Computed values

| Formula | Space group | System | Method | Remark | Result |
|---|---|---|---|---|---|
| alpha-Al2O3 | R-3c | Y on Al's site, charge +1, spin 1/2, about C1 symmetry, nucleus: O with 4 Al at 1.87 to 2.01 Å, 2.49 Å from the atom with the most spin | DD-PBE0 on HSE06 geometries | - | ¹⁷O hyperfine coupling (A$_{xx}$ + A$_{yy}$ + A$_{zz}$)/3 -12.7 MHz; oxygen-17 anisotropic hyperfine constant b, defined by A∥ = a + 2b -13.6 MHz; integrated spin magnetization in the atom's Voronoi volume 0.074 electrons |
| sinoite (disilicon dinitride oxide) | - | $\mathrm{H_{i}}$-$\mathrm{N_{O}}$ pair, charge +1, spin 1/2, about Cs symmetry, nucleus: O with 2 Si at 1.61 to 1.63 Å, 4.97 Å from the atom with the most spin, mean of 2 alike | DD-PBE0 on HSE06 geometries | - | ¹⁷O hyperfine coupling (A$_{xx}$ + A$_{yy}$ + A$_{zz}$)/3 -2.56 MHz; oxygen-17 anisotropic hyperfine constant b, defined by A∥ = a + 2b -0.74 MHz; ¹⁷O C$_Q$ -5.30 MHz; integrated spin magnetization in the atom's Voronoi volume 0.004 electrons |
| alpha-quartz SiO2 | P3221 | N on O's site next to interstitial H, charge +1, spin 1/2, about C1 symmetry, nucleus: O with 2 Si at 1.58 to 1.62 Å, 2.77 Å from the atom with the most spin | HSE | - | ¹⁷O hyperfine coupling (A$_{xx}$ + A$_{yy}$ + A$_{zz}$)/3 -0.17 MHz; oxygen-17 anisotropic hyperfine constant b, defined by A∥ = a + 2b -4.01 MHz; ¹⁷O C$_Q$ -5.53 MHz; EFG asymmetry parameter η 0.29; integrated spin magnetization in the atom's Voronoi volume 0.020 electrons; atomic p spin population ρ$_p$ (PAW sphere) 0.018 electrons |
| anatase titania | - | point defect $\mathrm{Fe_{Ti}}$, charge +1, spin 3/2, about D2d symmetry, nucleus: O with 3 Ti at 1.93 to 1.97 Å, 4.24 Å from the atom with the most spin, mean of 8 alike | PBEsol on HSE06 geometries | a lower, rearranged state exists | ¹⁷O hyperfine coupling (A$_{xx}$ + A$_{yy}$ + A$_{zz}$)/3 -0.14 MHz; oxygen-17 anisotropic hyperfine constant b, defined by A∥ = a + 2b -0.29 MHz; ¹⁷O C$_Q$ -0.85 MHz; integrated spin magnetization in the atom's Voronoi volume 0.004 electrons |
| monoclinic hafnium dioxide | P2$_1$/c | point defect $\mathrm{Cr_{Hf}}$, charge +1, spin 1/2, about C1 symmetry, nucleus: O with 1 Cr at 1.77 Å and 2 Hf at 2.15 to 2.19 Å, 1.77 Å from the atom with the most spin | DD-PBE0 on HSE06 geometries | - | ¹⁷O hyperfine coupling (A$_{xx}$ + A$_{yy}$ + A$_{zz}$)/3 3.41 MHz; oxygen-17 anisotropic hyperfine constant b, defined by A∥ = a + 2b -12.4 MHz; ¹⁷O C$_Q$ -3.86 MHz; integrated spin magnetization in the atom's Voronoi volume 0.014 electrons |
| rutile GeO2 | P42/mnm | Al on Ge's site, charge 0, spin 1/2, about Cs symmetry, nucleus: O with 3 Ge at 1.87 to 1.93 Å, 2.65 Å from the atom with the most spin, mean of 2 alike | PBEsol on HSE06 geometries | - | ¹⁷O hyperfine coupling (A$_{xx}$ + A$_{yy}$ + A$_{zz}$)/3 -0.84 MHz; oxygen-17 anisotropic hyperfine constant b, defined by A∥ = a + 2b -4.48 MHz; ¹⁷O C$_Q$ 7.29 MHz; integrated spin magnetization in the atom's Voronoi volume 0.025 electrons |
| rutile SnO2 | P42/mnm | interstitial O, charge +1, spin 1/2, about C1 symmetry, nucleus: O with 1 O at 1.31 Å and 2 Sn at 2.09 to 2.34 Å, part of the defect and with the most spin, mean of 2 alike | DD-PBE0 on HSE06 geometries | - | ¹⁷O hyperfine coupling (A$_{xx}$ + A$_{yy}$ + A$_{zz}$)/3 -42.2 MHz; oxygen-17 anisotropic hyperfine constant b, defined by A∥ = a + 2b -84.1 MHz; integrated spin magnetization in the atom's Voronoi volume 0.466 electrons |
| IGZO (InGaZnO$_4$) | P2/m | $\mathrm{Li_{Zn}}$-$\mathrm{F_{O}}$ pair, Ga and Zn ordered in rows, charge +1, spin 1/2, on the O site with 3 In and 1 Zn at a mean 2.12 Å, about Cs symmetry, nucleus: O with 2 Ga at 1.97 Å and 1 Li at 2.13 Å, with the most spin | PBEsol on HSE06 geometries | - | ¹⁷O hyperfine coupling (A$_{xx}$ + A$_{yy}$ + A$_{zz}$)/3 -19.2 MHz; oxygen-17 anisotropic hyperfine constant b, defined by A∥ = a + 2b -65.4 MHz; ¹⁷O C$_Q$ -4.09 MHz; integrated spin magnetization in the atom's Voronoi volume 0.438 electrons |
| β-Ga2O3 | C2/m | interstitial N, charge +1, spin 1, about Cs symmetry, nucleus: O with 3 Ga at 1.84 to 1.92 Å, 2.69 Å from the atom with the most spin, mean of 2 alike | PBEsol on HSE06 geometries | - | ¹⁷O hyperfine coupling (A$_{xx}$ + A$_{yy}$ + A$_{zz}$)/3 -10.5 MHz; oxygen-17 anisotropic hyperfine constant b, defined by A∥ = a + 2b -2.71 MHz; ¹⁷O C$_Q$ 6.71 MHz; integrated spin magnetization in the atom's Voronoi volume 0.037 electrons |
| wurtzite zinc(II) oxide | P6$_3$mc | $\mathrm{V_{Zn}}$-$\mathrm{Si_{Zn}}$ pair, charge +2, spin 1, about Cs symmetry, nucleus: O with 4 Zn at 1.95 to 1.98 Å, 3.03 Å from the atom with the most spin, mean of 2 alike | r²SCAN on HSE06 geometries | in a test radical the isotropic part was over 25% off the all-electron value | ¹⁷O hyperfine coupling (A$_{xx}$ + A$_{yy}$ + A$_{zz}$)/3 -2.27 MHz; oxygen-17 anisotropic hyperfine constant b, defined by A∥ = a + 2b -3.62 MHz |
| monoclinic zirconium oxide | - | point defect $\mathrm{Ti_{Zr}}$, charge -2, spin 1, about C1 symmetry, nucleus: O with 3 Zr at 2.10 to 2.22 Å and 1 Ti at 2.25 Å, 2.25 Å from the atom with the most spin | DD-PBE0 on HSE06 geometries | - | ¹⁷O hyperfine coupling (A$_{xx}$ + A$_{yy}$ + A$_{zz}$)/3 1.43 MHz; oxygen-17 anisotropic hyperfine constant b, defined by A∥ = a + 2b -1.35 MHz; ¹⁷O C$_Q$ 0.36 MHz; integrated spin magnetization in the atom's Voronoi volume 0.039 electrons |
| magnesia (MgO) | Fm$\bar{3}$m | $\mathrm{H_{i}}$-$\mathrm{V_{Mg}}$ pair, charge +1, spin 1, about Cs symmetry, nucleus: O with 6 Mg at 2.05 to 2.14 Å, 5.9 Å from the atom with the most spin | DD-PBE0 on HSE06 geometries | HSE06, which gave the structure, may spread the hole too far | ¹⁷O hyperfine coupling (A$_{xx}$ + A$_{yy}$ + A$_{zz}$)/3 -1.02 MHz; oxygen-17 anisotropic hyperfine constant b, defined by A∥ = a + 2b -2.27 MHz; ¹⁷O C$_Q$ -0.64 MHz; integrated spin magnetization in the atom's Voronoi volume 0.024 electrons |